Computed values

Within r2SCAN+rVV10, RhTeI (P-3m1) is found to have a V/N of 26.8 A^3/atom.

Interstitial H in Al$_{4}$CaTb (R$\bar{3}$m, rhombohedral) was studied in BEEF-vdW (remark: 4f moments left out), where its binding energy (BE) of one additional H atom equals -0.21 eV, its volume change on inserting one H atom equals 2.9 Å^3 and its change in the cell's net magnetic moment due to a single hydrogen interstitial equals 0.00 μB.

a solid solution of 20 mol% GaSe in InSe, Cd-doped at a level of 10^20.2 cm⁻³, after growth at 650 °C with anion share 0.6 was studied in r2SCAN, where its log10 of the p-type carrier density in 1/cm³ equals 18.77, its log10 of the compensating charge density in e/cm³ equals 19.78, its log10 of the solid solubility limit in atoms/cm³ equals 18.13 and its dopant chemical potential relative to saturation equals 0.441 eV.

Within PBEsol, the Pt/ZnS stack on (110) germanium (ZnS thickness: 2 atomic layers) is found to have a log10 of the midgap density of states of 13.75 per eV and cm² and a work of separation per unit area of 0.965 J m⁻².